Q: What does hybrid DFT (HSE06) give for the O-site N dopant in a-InGaZnO4 (at an O site originally bonded to Ga at 1.93 Å, Zn at 1.95 Å, Ga at 1.97 Å) (remark: a learned potential made the glass; not checked against measurements, and a related check on crystals missed; a single hole may be bound too weakly; one site in one model)?
A: The (0/-) acceptor level below the conduction band is 0.32 eV and the (0/-) acceptor level above the valence band is 2.33 eV.